Simulation summary

1. ordered Hf0.5Zr0.5O2 (space group Pc, #7), complex formed by Sc replacing Hf and Si replacing Hf (ScHf–SiHf), polar orthorhombic polymorph, Hf/Zr ordered in alternate (001) layers, net charge -1, local symmetry C1: PBEsol at r2SCAN's lattice (remark: the structure may be metastable in r2SCAN) average Si–O bond length over 4 bonds to the defect Si 1.698 angstrom
2. bixbyite In2O3 (space group Ia-3), Si on In's site next to interstitial O, charge -1, C1 symmetry: DFT (r2SCAN) (remark: further local modes may be missing) average Si–O bond length over 4 bonds to the defect Si 1.643 angstrom, total spin magnetic moment 0 μ_B